DFT results

| Crystal | Symmetry | Theory | Remark | ΔE_mix vs. Cmmm Ca3MgO4 and Cmmm Ca3MgS4 [meV per atom] |
|---|---|---|---|---|
| Ca3MgSO3 | Amm2, No. 38 | MACE-MPA-0 (machine-learned potential) | doubtful: the cell and its end members may not have kept one structure | 126.1 |
| Ca3MgS2O2 | Cmmm | MACE-MPA-0 (machine-learned potential) | doubtful: the cell and its end members may not have kept one structure | 263.2 |